Simulation summary

When a Zn atom (bonded to 4 O at 1.91 to 2.16 Å) in amorphous InGaZnO4 (cooled at 270 K/ps) (defect-free, quenched sample 5) is calculated with r²SCAN with semicore states (remark: such values missed their lab check; a learned potential made the glass), the nuclear quadrupole coupling constant C_Q of ⁶⁷Zn is 19.3 MHz.